We ran PBEsol ΔSCF on r2SCAN geometries on Mg on Al's site next to Y on Al's site in α-Al2O3 [R-3c] (charge -1, atom: Mg with 6 O at 1.92 to 2.11 Å, part of the defect) (remark: such values missed their lab check, which had only other elements; the frozen core may make Mg's shifts 10 to 20% too large) and found that its Mg 2p BE shift referenced to the magnesium-on-aluminum defect with charge -1 is 0.02 eV.